Calculated properties

Formula, Symmetry, System, Theory, Remark, Site preference energy over off-center N in a vacant Rh site (any replaced atom returned to the bulk) [eV]
Rh, Fm-3m, "interstitial N, 108-site supercell", r2SCAN, not checked against measurements, 0.92